Mg₄SnSiGe₂O₁₂ [P1]
functional: PBEsol+D3(BJ)
remark: doubtful: it includes the strain energy of another functional's geometry
E_mix (ref. Mg₂SnGeO₆ and Mg₂SiGeO₆, both Cm): -18.23 meV/atom